Simulation summary

Ba2AgCuS2F2 (space group P-4m2, tetragonal) by HSE => theoretical smallest valence-to-conduction band separation at the same k-point 2.71 eV, theoretical band gap with SOC 2.69 eV